Calculated properties

Crystal & Space group & Case & Theory & Remark & Substitution energy [eV] \\
\hline
V$_2$GaC & P6$_3$/mmc & mercury on the gallium site (Hg$_{\mathrm{Ga}}$), 1 of 8 replaced & DFT-r2SCAN & - & 1.24 \\
ε-Fe$_5$Al$_8$ & - & bismuth on the iron site (Bi$_{\mathrm{Fe}}$) (13-fold site), 1 of 10 replaced & MS-B86bl & doubtful: it includes the strain energy of another functional's geometry & 3.13 \\